DFT results

[HISS] (2H)_O in low-density a-InGaZnO4 (density 4.75 g/cm³), mean over sites (remark: a learned potential made the glass; not checked against measurements): E_c − ε(2+/0) = 0.21 eV, CTL (+2/0) depth from the CBM, including any downhill hop at each charge = 0.16 eV
[r2SCAN+rVV10] Bi3SbTe6 (R-3m), Sn on Te's site, an ordered alloy, on the 6c site with 3 Bi neighbours at a mean 3.07 Å: Bader charge of the Sn atom in charge state +4 = 0.61 e, Bader charge of the Sn atom in charge state 0 = 0.27 e, Bader charge of the Sn atom in charge state -2 = 0.09 e
[optB88-vdW//rev-vdW-DF2] CH3CH2OH on Mo(110) at an initial Cp coverage of 2.3 nm⁻², 1.75 nm² cell (remark: the same calculation in rev-vdW-DF2 missed its lab check on clean surfaces): adsorption energy (negative values indicate binding) = -0.88 eV
[DD-r2SCAN] alpha-quartz GeO2, P_{Ge}, net spin 1 μB at charge 0 and 0 μB at charge -1 (remark: one charge is never the lowest (negative U)): ε(0/-) − E_v = 5.65 eV, E_c − ε(0/-) = 2.18 eV
[DD-r2SCAN] ordered Hf0.5Zr0.5O2 (Pc, monoclinic), H_{i}-W_{Hf} associate, net spin 1 μB at charge -2 and 0 μB at charge -3, in a metastable form at charge -3 (remark: the host also self-traps holes; such values missed their lab check): full width at half maximum of the emission band at 0 K for hole capture at charge -3 = 0.47 eV
[r2SCAN+rVV10] one Pt adatom on strained Ru(0001) (ε_xx = ε_yy = +1.5%) (remark: this method missed its lab check on metal adatoms): energy change on adsorbing an isolated atom on the surface (negative if bound) = -5.704 eV
[r2SCAN+rVV10] GaN(10-10) with one F atop each top-layer Ga and one H atop each top-layer N, after 4.1 HF/nm² uptake, 0.99 nm² cell (remark: a rebuilt layer, which a real surface needn't reach): initial mean Bader charge of surface N later bonded to 1 added H = -1.63 e, post-modification mean Bader charge of surface N bound to 1 added H = -1.48 e, avg. N-Ga back bond length, surface before modification, intact bonds, surface N with 1 added H = 1.936 Å, average backbond length to Ga after the modification for surface N bound to 1 of the added H (intact backbonds only) = 1.943 Å
[optB88-vdW//rev-vdW-DF2] decomposition of SiH2Br2* into SiHBr2* and H* over the Mo/Si-terminated (110) facet of MoSi2 in its tetragonal phase (remark: not checked against measurements): reaction energy with each species adsorbed separately = -0.09 eV
[rev-vdW-DF2] β-Si3N4(0001) surface terminated with 6.0 NH2 and 6.0 NH per nm², band of the wag of NH2 bonded to Hf and Si (mixed with the twist of NH2 bonded to Hf and Si; the highest in wavenumber of 3 such; one mode per cell) at the reacting site before the step N-H* + N-HfCl3* → (N)2HfCl2* + HCl (earlier: HfCl4 binds at N-H and loses Cl as HCl), 1.5 nm² cell (remark: not checked against measurements): I_IR per cell (E ⊥ surface) = 32 km/mol
[HSE06 + one-dimensional multiphonon theory] rhombohedral LaAlO3 (R-3c, rhombohedral), Sn_{Al}, net spin 1 μB at charge 0 and 0 μB at charge -1 (remark: one charge is never the lowest (negative U); from an extrapolated curve; such values missed their lab check badly, and real capture can be far faster): direct multiphonon-emission cross section for conduction-band electron capture at 300 K, q = 0 = 2e-15 cm², direct multiphonon-emission cross section for conduction-band electron capture at 150 K, q = 0 = 1.2e-15 cm², direct multiphonon-emission cross section for conduction-band electron capture at 450 K, q = 0 = 2.6e-15 cm², electron capture coefficient C_n at 300 K by direct multiphonon capture, initial charge state 0 = 3.1e-08 cm³/s, E_σ for electron capture near 300 K, initial charge state q = 0 = 0.02 eV
[HISS] an O vacancy near the interface of amorphous HfO2 on amorphous Al2O3, 1.9 Å into the amorphous HfO2 from interface 1, at a site bonded to 3 Hf (remark: one site in one model; a metastable level in HSE06; the glass itself may hold the carrier; the defect moves or rebonds away from this site; a lower structure may be missing; the same calculation in HSE06 missed its lab check): E_t − E_v (+2/+1), a-HfO2 = 6.25 eV
[optB88-vdW//rev-vdW-DF2] dissociation of adsorbed HCHO to adsorbed CH2 and O on Ir(111) with 3.1 preadsorbed acetylacetonate ligands per nm², 1.61 nm² cell, acac: acetylacetonate (remark: the same calculation in rev-vdW-DF2 missed its lab check on clean surfaces' barriers; the layer has a lower arrangement that the search missed; the barrier may be too high, as the path starts above the reactants' lowest state; the search may have missed a lower arrangement of the layer): transition-state energy relative to the gas-phase reactant = 0.79 eV
[RPBE//rev-vdW-DF2] the reaction SiH2Cl2* → SiHCl2* + H* on Si-terminated CoSi2(111) precovered with 3.6 CO per nm², 1.12 nm² cell (remark: the clean surface's value is doubtful; it binds differently on the clean surface): transition-state destabilization relative to the clean surface, both energies referenced to the gas (positive = less stable) = 0.66 eV
[harmonic transition-state theory on RPBE//rev-vdW-DF2] elementary step Al(CH3)* → Al* + CH3* on the (100) surface of rhodium: log10 of the forward rate coefficient in s⁻¹ at 200 °C = 1.9, log10 of the forward rate coefficient in s⁻¹ at 300 °C = 3.7, log10 of the forward rate coefficient in s⁻¹ at 400 °C = 4.9, base-10 logarithm of the per-site reverse rate constant in s⁻¹ at 300 °C and unit coverages = 10.4
[r²SCAN] TaSi2 (P6222, hexagonal), Rh diffusion via vacancies, on Si's site, paired with a vacancy of Si: Q_Bader(Rh), lowest-energy state = -0.81 e, Rh magnetic moment in the lowest-energy configuration = 0 μ_B, ΔV_rel (ground state) = 0.3 Å³, minimum Rh-Si distance in the ground state = 2.50 Å, minimum Rh-Ta distance in the ground state = 2.58 Å
[r²SCAN] rutile (TiO2), Ru_{Ti}, net spin 3 μB at charge +1 and 2 μB at charge 0, in a metastable form at charge +1 (remark: depends on the cell's size; such values missed their lab check): E_rel (q = +1, from the q = 0 geometry) = 0.76 eV, Huang–Rhys factor for lattice relaxation after the charge-state change 0 → +1, evaluated in charge state +1 = 14, effective mode energy in charge state +1, one-dimensional +1/0 configuration coordinate = 44 meV, E_rel (q = 0, from the q = +1 geometry) = 0.73 eV, Huang–Rhys factor for lattice relaxation after the charge-state change +1 → 0, evaluated in charge state 0 = 14, effective mode energy in charge state 0, one-dimensional +1/0 configuration coordinate = 42 meV
[r²SCAN] cubic SrTiO3 (Pm-3m) with F on 1.23% of the O sites (6.2×10²⁰ cm⁻³), periodic array of neutral dopants, at the undoped r2SCAN lattice, no spin-orbit coupling (remark: not checked against measurements; forms that distort the whole host were lower): shift of the valence band maximum on doping, referenced to the host atomic cores = -0.037 eV, spectral weight retained by the valence band edge = 99 %, atom-projected weight of F at the valence band edge E_V = 0.1 %, ΔE_CBM (doped minus undoped, host cores aligned) = 0.042 eV, retained spectral weight at the conduction band minimum (CBM) = 99 %, F share of the CB edge = 0.0 %
[HSE06] ordered In0.25Al0.75As (P-43m, cubic), Co_{i}, an ordered alloy, with the pure elements as reservoirs (remark: a lower state may be missing; a hybrid suits this metal reservoir poorly; not checked against measurements): formation energy with the Fermi level at midgap = 0.98 eV, q minimizing the formation energy E_f(q) at E_F = E_g/2 above the VBM = 1 e, formation energy E_f of the defect with charge +2 for a Fermi level at the top of the valence band = -0.23 eV, formation energy E_f of the defect with charge +1 for a Fermi level at the top of the valence band = -0.09 eV, formation energy E_f of the defect with charge 0 for a Fermi level at the top of the valence band = 1.93 eV
[r2SCAN+rVV10] a shorted capacitor of monoclinic (P21/c) Hf0.5Zr0.5O2 (001) between RuAl(110) electrodes, 8 cation planes thick, ordered alloy, clamped to the polar phase's lattice, twofold axis a along the polar phase's long axis, CsCl-type RuAl strained to fit the film, abrupt single-domain model (remark: not checked against measurements): polarisation perpendicular to the film for its central atomic structure at E = 0, relative to Fm-3m fluorite = 0.0 μC cm⁻², dielectric displacement at the film centre = 0.0 μC cm⁻², mid-film ε_⊥ (vs. bulk clamped to the film's in-plane lattice) = 0.1 %
[PW6B95-D3(BJ)//ωB97X-D3(BJ)] protonolysis reaction Ta(CH3)(OH)2Cl2(g) + H2O(g) → Ta(OH)3Cl2(g) + CH4(g) (remark: the same calculation in ωB97M-V missed its lab check on transition metals' reaction enthalpies): heat of reaction ΔH at 298 K = -141.3 kJ mol⁻¹
[RPBE//rev-vdW-DF2] the reaction Al(EtCp)I2* → Al(EtCp)I* + I* on Al/Ir-terminated IrAl(110) (remark: an adsorbate's ring lies on the surface, and has nearly left its metal; DFT didn't follow the whole path): activation barrier relative to the adsorbed reactant = 0.03 eV
[r2SCAN with a full core hole] a-In–Ga–Zn–O with cation ratio In:Ga:Zn = 2:1:3, mean spectrum of 8 random O atoms, defect-free, quenched sample 2, 1 eV broadening, energy scale calibrated to ZnO's measured peak (remark: not checked against measurements; a learned potential made the glass): O K-edge peak absorption cross section (single peak) = 1.02 Mb
[r2SCAN on r2SCAN+rVV10 geometries] vitreous Nb2O5, reaction Nb-O + HBr → Nb-Br + H-O of one molecule with one Nb-O bond, lowest found in a search over such bonds (remark: the same calculation in r2SCAN+rVV10 missed its lab check on reaction energies; a learned potential made the glass; the search is unsure in glasses with a metal; the attacked bond doesn't fully break): E(product) − E(empty glass) − E(free molecule) = -0.72 eV
[LAK on r2SCAN geometries] a-In–Ga–Zn–O with cation ratio In:Ga:Zn = 10:1:1, In atom (bonded to 5 O; 3.94 Å from the defect) at interstitial H (charge +1; as a hydroxyl; nearest metals In at 2.5 Å, In at 2.6 Å, In at 2.6 Å, In at 2.7 Å and In at 3.2 Å) (remark: such values missed their lab check, which had only other elements; a learned potential made the glass): C_Q(¹¹⁵In) = 153 MHz